- Fe [Fm-3m], (001) facet, t_film = 3.6 Å: PET-OMat-S (machine-learned potential) surface energy σ 2.37 J/m2; vs measured: Fe (α (bcc), Im-3m): mean surface energy 2.2 J/m²